Mo substituting for Ru at the Σ5 (310)[001] symmetric tilt grain boundary in CsCl-type RuAl (one solute atom per 0.84 nm²) was studied in r²SCAN (remark: not checked against measurements), where its minimum segregation energy over all sites, relative to a substitutional site in bulk RuAl (negative if bound) equals -1.17 eV.

S substituting for Al at the coincidence interface of RuAl(110) with Ti-terminated TiN(111) (one solute atom per 1.64 nm², matched at 13:21 surface cells, rotated by 11.3°, TiN strained by 1.7% and -1.2%) was studied in RPBE (remark: not checked against measurements; an idealized interface, with no sites tried inside the TiN), where its minimum segregation energy over all sites, relative to a substitutional site in bulk RuAl (negative if bound) equals -1.16 eV.

Within r²SCAN, Al substituting for Ru at the metastable form of the coincidence interface of RuAl(110) with O-terminated α-quartz SiO2(0001) (antisite defect on an Ru site 0.6 Å off the interface plane, 1 antisite per 1.26 nm², 10:6 surface-cell ratio, 0° in-plane rotation, SiO₂ under 1.1% and -1% strain) (remark: not checked against measurements; an idealized interface, with no sites tried inside the SiO2; the partner has distorted; the clean interface may be only metastable; may not be fully relaxed; the host has moments that may be an artifact; the interface was relaxed in a higher electronic state) is found to have a segregation energy E_seg (zero: solute substituting in bulk RuAl, negative: bound) of -1.86 eV.